DFT results

Crystal  Case  Functional  Remark  net Ru gain per ALD cycle at a substrate temperature of 200 °C [atoms/nm²]
Ru(EtCp)2/O2/CH3OH thermal ALD process for Ru on Ru(0001)  doses: 10 Pa for 2 s then 100 Pa for 10 s then 100 Pa for 10 s, with 5 s purges  a mean-field microkinetic model on r2SCAN+rVV10//rev-vdW-DF2 (worse than guessing on published processes)  this model missed its lab check; the model has no sink for the precursor's carbon, so any that stays limits growth; no growth of Ru; that may be false, as this functional puts deposition too far uphill  0.098